Simulation summary

DFT (LDA) run on Ti5Se4 [I4/m], Li atom occupying a Ti lattice site (Li_{Ti}) (12-fold site), 10% Li finished: density of states N(E) averaged over approximately EF ± 0.4 eV = 0.752 states/eV per atom
DFT (r2SCAN) run on Sc2Rh5B2Si [P4/mbm], Ga atom occupying a B lattice site (Ga_{B}), 1 in 8 finished: density of states N(E) averaged over approximately EF ± 0.4 eV = 0.262 states/eV per atom
HSEsol run on Ca3LaNi8 [R3m], neutral vacant Ca site (Va_{Ca}) (next to 1 Ca, 3 La and 12 Ni), 36-atom cell finished: density of states N(E) averaged over approximately EF ± 0.4 eV = 0.437 states/eV per atom
DFT (r2SCAN) run on B2 YIn, neutral antisite Y on the In sublattice (Y_{In}), 32-atom cell finished: density of states N(E) averaged over approximately EF ± 0.4 eV = 0.707 states/eV per atom
DFT (r2SCAN) run on Ti2Sn [P6_3/mmc], Nb atom occupying a Ti lattice site (Nb_{Ti}) (14-fold site), 1 in 24 finished: density of states N(E) averaged over approximately EF ± 0.4 eV = 0.801 states/eV per atom
DFT-PBEsol run on PtAgCu3 [I4mm] finished: density of states N(E) averaged over approximately EF ± 0.4 eV = 0.376 states/eV per atom
r²SCAN+rVV10 run on PdCu4Sb [F-43m], Co atom occupying a Cu lattice site (Co_{Cu}), 1 in 16 finished: density of states N(E) averaged over approximately EF ± 0.4 eV = 0.422 states/eV per atom, spin polarization near the Fermi level = -5.32 %, total spin moment per cell = 1.918 Bohr magnetons, maximum spin magnetic moment on a single atom = 1.922 Bohr magnetons
HISS run on Y8GaGe3Te4 [R-3m], Si atom occupying a Ge lattice site (Si_{Ge}), 1 in 6 finished: density of states N(E) averaged over approximately EF ± 0.4 eV = 0.285 states/eV per atom
TM run on InAu2Sb [P4/mmm], Ge atom occupying a Sb lattice site (Ge_{Sb}), 1 in 8 finished: density of states N(E) averaged over approximately EF ± 0.4 eV = 0.433 states/eV per atom
DFT (r2SCAN) run on CaSi3 [I4/mmm], Ti atom occupying a Ca lattice site (Ti_{Ca}) (17-fold site), 1 in 16 finished: density of states N(E) averaged over approximately EF ± 0.4 eV = 0.336 states/eV per atom
DFT-PBEsol run on D022 VAl3, Co atom occupying a vanadium lattice site (Co_{V}), 1 in 9 finished: density of states N(E) averaged over approximately EF ± 0.4 eV = 0.350 states/eV per atom
DFT (r2SCAN) run on Ti5In2Sb [I4/mmm], neutral antisite Sb on the In sublattice (Sb_{In}), 32-atom cell finished: density of states N(E) averaged over approximately EF ± 0.4 eV = 0.749 states/eV per atom
DFT (r2SCAN) run on U2Co3Si [P6_3/mmc] finished: density of states N(E) averaged over approximately EF ± 0.4 eV = 0.954 states/eV per atom, spin polarization near the Fermi level = 23.24 %, maximum spin magnetic moment on a single atom = 0.923 Bohr magnetons
vdW-DF3-opt2 run on Pt5Se8Te2 [P-3m1], neutral Se vacancy (site 4 of 4), 45-atom cell finished: density of states N(E) averaged over approximately EF ± 0.4 eV = 0.343 states/eV per atom
EV93 run on CaZr2Pd9 [P4/mmm], Ta atom occupying a Zr lattice site (Ta_{Zr}), 1 in 4 finished: density of states N(E) averaged over approximately EF ± 0.4 eV = 0.295 states/eV per atom
r²SCAN+SOC run on Sc5SbTe4 [I4/m], S atom occupying a Te lattice site (S_{Te}), 1 in 12 finished: density of states N(E) averaged over approximately EF ± 0.4 eV = 0.618 states/eV per atom